Computed values

compound	symmetry	theory	unscreened Drude plasma frequency ħω_p [eV]	minimum unscreened plasma energy over polarizations [eV]	lowest volume plasmon energy Ep [eV]	LSPR quality factor −ε′/ε″ (λ = 633 nm)	total solar absorptance of an opaque surface [%]	T_lum (film thickness 10 nm) [%]
MgZr2Ni	P4mm	DFT-r2SCAN	4.04	3.65	15.25	0.25	38	21